Simulation summary

rhombohedral ZnPbF$_6$ (R-3) | r2SCAN+rVV10 | magnetic moment 0.00 μB per atom
H8Si9C4O15F6 (P1) | r2SCAN | magnetic moment 0.00 μB per atom
tetragonal Ni$_3$P (I4/m) | r2SCAN | magnetic moment 0.00 μB per atom
triclinic GdLa$_{17}$O$_{24}$Cl$_6$ (P1) | r2SCAN (remark: the magnetic order is undecided) | magnetic moment 0.15 μB per atom
monoclinic Al$_4$Re$_7$Mo (P2/m) | r2SCAN | magnetic moment 0.00 μB per atom
tetragonal ordered Mg$_{0.2}$Zn$_{0.8}$Te (I-4) | r2SCAN+rVV10 | magnetic moment 0.00 μB per atom
orthorhombic RhTiAs (Pnma) | r2SCAN | magnetic moment 0.00 μB per atom
RbCu2PaS4 (Ama2) | r2SCAN | magnetic moment 0.00 μB per atom
monoclinic Ir$_{15}$Pd$_2$Ag$_{15}$S$_{32}$ (P2) | r2SCANh | magnetic moment 0.00 μB per atom
monoclinic Sn$_9$O$_{14}$ (P2/c) | r2SCAN+rVV10 | magnetic moment 0.00 μB per atom
orthorhombic Y$_2$OS$_2$ (Pnma) | r2SCAN | magnetic moment 0.00 μB per atom
hexagonal BeNaN (P6$_3$/mmc) | r2SCAN | magnetic moment 0.00 μB per atom
orthorhombic RuTiAgO$_6$ (Cmmm) | r2SCAN | magnetic moment 0.00 μB per atom
rhombohedral Co$_4$Ge (R-3m) | r2SCAN | magnetic moment 1.30 μB per atom
cubic Ir$_2$MgSc (Fm-3m) | r2SCAN | magnetic moment 0.00 μB per atom
Ti4Ni2C3 (P-3m1) | r2SCAN (remark: the magnetic order is undecided) | magnetic moment 0.00 μB per atom
Nb3Ga (P4/mmm) | r2SCAN | magnetic moment 0.00 μB per atom
monoclinic HAsO$_3$ (C2/c) | r2SCAN+D4 | magnetic moment 0.00 μB per atom
full-Heusler Fe2NbGa (Fm-3m) | r2SCAN+rVV10 | magnetic moment 0.00 μB per atom
cubic MoLi$_2$O$_4$ (Fd-3m) | r2SCAN+U+rVV10 | magnetic moment 0.00 μB per atom
rhombohedral V$_7$Al$_4$O$_{16}$ (R-3m) | r2SCAN (remark: the magnetic order is undecided) | magnetic moment 0.04 μB per atom
tetragonal CuPt$_8$ (I4/mmm) | r2SCAN | magnetic moment 0.00 μB per atom
CuCrO4 (Pnma) | r2SCAN+U+rVV10 | magnetic moment 0.00 μB per atom
Cu23ZnAs7PoS32 (Cm) | r2SCANh | magnetic moment 0.00 μB per atom
orthorhombic Mg$_2$OSe (Pmmn) | r2SCAN | magnetic moment 0.00 μB per atom
monoclinic ordered Cd$_{0.75}$Zn$_{0.25}$P$_2$ (P2$_1$) | r2SCAN | magnetic moment 0.00 μB per atom
tetragonal ordered Hg$_{0.75}$Zn$_{0.25}$S (I-42m) | r2SCAN | magnetic moment 0.00 μB per atom
La15RuO16Se4S8 (Pmm2) | r2SCAN | magnetic moment 0.00 μB per atom
Mo2Te3 (C2/m) | rev-vdW-DF2 | magnetic moment 0.00 μB per atom
Zr7O2N6 (P63/mmc) | r2SCAN | magnetic moment 0.00 μB per atom
Yb3SiO (Pnma) | r2SCAN+rVV10 | magnetic moment 0.00 μB per atom
In2GaN3 (Cmc21) | r2SCAN | magnetic moment 0.00 μB per atom